{"compound": "tetragonal Mg2SeS", "space_group": "No. 115", "system": "temperature: 300", "method": "r²SCAN+rVV10", "κ_L along the highest-κ direction at 300 K (r2SCAN, BTE) [W/m-K]": 21.42, "direction-averaged phonon thermal conductivity of the isotopically pure crystal at 300 K from the Boltzmann transport equation with r2SCAN [W/m-K]": 21.35, "r2SCAN BTE 4ph share of heat-carrying phonon scattering at T = 300 K [%]": 11.4, "Λ_50 at 300 K (phonon BTE, r2SCAN) [nm]": 99.8, "lattice thermal conductivity along the a axis at 300 K from the Boltzmann transport equation with r2SCAN [W/m-K]": 21.42, "BTE-calculated b-direction phonon thermal conductivity κ_ph at 300 K in r2SCAN [W/m-K]": 21.42}
{"compound": "monoclinic Ge4S5", "space_group": "No. 12", "method": "r²SCAN+rVV10", "cell volume per atom [Å3/atom]": 19.6}
{"compound": "orthorhombic In2AsP", "space_group": "No. 33", "method": "DFT-r2SCAN", "κ_L along the highest-κ direction at 300 K (r2SCAN, BTE) [W/m-K]": 37.13}
{"compound": "cubic RuTeSe", "space_group": "No. 198", "method": "DFT-HSE06", "net spin moment [μ_B/atom]": 0.00}